Crystal & Symmetry & Method & Interband contribution to ε$_2$ at 3 eV & Interband contribution to ε$_2$ at 5 eV \\
\hline
CaScTe$_2$ & R$\bar{3}$m, No. 166 & r2SCAN+rVV10 & 5.0 & 9.1 \\